DFT results

With r2SCAN on r2SCAN+rVV10 geometries, we obtain for a surface Ni atom (bonded to 6 Al and 4 Ni, and to C of the adsorbate; level with the adsorbate-free surface's top heavy atom) beside reacted COS (split into CO (on Ni) and S (on Al and Ni)) on clean NiAl(110) (adsorbate coverage of 1.08 per nm²) (remark: other products may be lower) a Bader charge of Ni (ground state) of -1.22 e and a Bader charge of Ni (with the core hole, counting its charge) of -0.55 e.

Calculations on tricarbonyl(trimethylenemethane)ruthenium adsorbed on a full inhibitor layer of aniline (bound by aniline + OH* → C6H6N* + H2O; 2.7 per nm²), less one molecule per cell, on amorphous TiO$_{2}$ with 4.1 OH/nm² (surface cell area 1.46 nm², p = 10 Pa) with transition-state theory on rev-vdW-DF2//r2SCAN+rVV10 (remark: not checked against measurements; one patch of a glass that a learned potential made; with estimated vibrations) yield a log10 of the equilibrium fractional coverage by the intact molecule, ignoring reactions (250 °C) of -8.3.

With r2SCAN+rVV10//rev-vdW-DF2, we obtain for CH$_{3}$C(CH$_{2}$)(CH$_{3}$)NH$_{2}$ on Cu(111) (remark: the same calculation in rev-vdW-DF2 missed its lab check) a formation energy (against CH4(g), NH3(g) and H2(g)) of 2.84 eV.

With dielectric-dependent range-separated hybrid r2SCAN, we obtain for the intra-sublayer S divacancy in free-standing 1T-phase monolayer PtS$_{2}$ (remark: a charge is only barely stable) a most stable charge with Fermi level in mid gap of 0.00 e, a highest stable charge of 2 e and a lowest stable charge of -1 e.

Calculations on an O atom (bonded to 2 In and 1 Zn; to 3 In without the defect; 2.59 Å from the defect) at an O vacancy holding one H (charge +1; as H on metal; the missing O was bonded to 1 In and 2 Zn; nearest metals In at 1.9 Å, Zn at 2.2 Å, Zn at 2.3 Å, Zn at 3.3 Å and In at 4.1 Å) in low-density amorphous InGaZnO$_{4}$ (5.24 g/cm³) with HSE06 on r2SCAN geometries (remark: such values missed their lab check; a learned potential made the glass; includes a lasting rearrangement of the glass) yield a quadrupole coupling C_Q of ¹⁷O of 6.42 MHz.

With PBEsol ΔSCF on r2SCAN+rVV10 geometries, we obtain for a C atom (in C5H5Ru; bonded to H, 2 C and Ru; one of 5 alike) of the adsorbed product of the step RuCp2 → Ru(C5H5)* + C5H5* on bare Mo(110) surface (adsorbate coverage of 0.89 per nm²) (remark: its lab check passed, but had no case like this; the product may have lower forms) a core-level C 1s binding energy (from the Fermi level, calibrated to one measured line) of 284.52 eV.

Calculations on an O atom (bonded to 3 Ga at 1.83 to 2.01 Å) in amorphous In-Ga oxide (In:Ga = 1:2) (defect-free, quenched sample 2) with HSE06 on r2SCAN geometries (remark: such values missed their lab check; a learned potential made the glass) yield a quadrupole coupling C_Q of ¹⁷O of 5.20 MHz.

Calculations on F on C's site next to interstitial F in 4H-SiC in P63mc (4H polytype, charge +1, spin 1/2, on the quasi-cubic site of C, about C1 symmetry, nucleus: Si with 1 F at 1.82 Å and 3 C at 1.83 to 1.86 Å, with the most spin) with r2SCAN on HSE06 geometries (remark: probably depends on the cell's size) yield a net spin on the atom (in its Voronoi cell) of 0.131 electrons.

With PBEsol ΔSCF on r2SCAN+rVV10 geometries, we obtain for an O atom (bonded to Mo, and to Hf of the surface) of intact adsorbed MoO2Cl2 on clean monoclinic HfO$_{2}$(001) slab (adsorbate coverage of 0.95 per nm²) (remark: its lab check passed, but had no case like this; the surface is metastable, as it has a lower form; partly dissociated, with a bond stretched by over 18%; at best metastable, as a reacted form is lower; a bond of the surface opens) a core-level O 1s binding energy (from the vacuum level of the adsorbate-free surface, calibrated to one measured line) of 536.47 eV and a core-level O 1s binding-energy shift (relative to the substrate's own line) of 0.29 eV.

With r2SCAN-D4//ωB97X-D3(BJ), we obtain for the gas-phase dissociative ionization e⁻ + GeH2(iPr) → GeH2⁺ (as loosely held pieces) + iPr + 2 e⁻ (remark: not checked against measurements) a thermochemical threshold energy at 0 K of 10.76 eV.

With HSE06-D3(BJ) on r2SCAN+rVV10 geometries, we obtain for a 5-layer stack of WS2 in AbA BcB CbC BcB CbC stacking (sites lettered from the bottom, anions in capitals) (remark: not checked against measurements) an electrostatic potential step (vacuum above minus below) of -48.8 mV and an out-of-plane 2D polarization (positive upward) of -0.432 pC/m.

Calculations on solid Ga2(C5H10N)2H4 (C5H10N has SMILES C1CC[N-]CC1) (molecular crystal, sp. gr. P21/c, Z(primitive) = 2) with r2SCAN+rVV10//rev-vdW-DF2 (remark: the same calculation in rev-vdW-DF2 missed its lab check on differences between like compounds; melting and decomposition are ignored) yield a log10 of the vapor pressure in Pa (25 °C) of -1.7, a log10 of the vapor pressure in Pa (50 °C) of -0.3, a log10 of the vapor pressure in Pa (100 °C) of 1.9, a log10 of the vapor pressure in Pa (150 °C) of 3.5 and a sublimation temperature at a vapor pressure of 1 Torr of 381 K.

Calculations on the four-layer hexagonal inclusion on (111) in CdTe in F$\bar{4}$3m, #216 (for the pair of interfaces, repeat distance 61 Å) with TASK on r2SCAN geometries (remark: not checked against measurements; a shift away from the gap comes only from the repetition) yield a calculated band gap narrowing of -0.005 eV, a valence band edge relative to the perfect crystal's of 0.007 eV and a conduction band edge relative to the perfect crystal's of 0.013 eV.

Calculations on $\mathrm{Ga_{Al}}$ in corundum (Al$_{2}$O$_{3}$) (charge +1, spin 1/2, about C1 symmetry, nucleus: Al with 6 O at 1.83 to 2.03 Å, 2.03 Å from the atom with the most spin) with PBEsol on HSE06 geometries (remark: the isotropic part lacks core polarization) yield an isotropic ²⁷Al hyperfine coupling a of -6.91 MHz and an axial ²⁷Al hyperfine coupling b (A∥ = a + 2b) of 0.43 MHz.

Calculations on a Zn atom (bonded to 4 O; to 3 O without the defect; 2.46 Å from the defect) at interstitial H (charge -1; as a hydroxyl; nearest metals Ga at 2.4 Å, Zn at 2.5 Å, Ga at 2.8 Å, Ga at 2.9 Å and In at 3.0 Å) in amorphous In-Ga-Zn oxide (In:Ga:Zn = 4:2:3) with DFT-r2SCAN (remark: not checked against measurements; a learned potential made the glass; it may ionize in a larger cell; metals trap two of the electrons, and in HSE06 such forms are almost never as stable as charge +1; includes a lasting rearrangement of the glass; without the cell's charged background, about 0.2 eV higher per unit of positive charge; with the core hole its sign may differ) yield an initial-state Zn 1s binding-energy shift (relative to its element's mean in the defect-free film) of -0.05 eV and an initial-state Zn 1s binding-energy shift (relative to the same atom without the defect) of -0.91 eV.

Calculations on CH$_{3}$C(CH)CH$_{3}$ adsorbate on TaSi$_{2}$(10$\bar{1}$2), Si-terminated with r2SCAN+rVV10//rev-vdW-DF2 (remark: the same calculation in rev-vdW-DF2 missed its lab check) yield a formation energy (against CH4(g) and H2(g)) of 2.86 eV.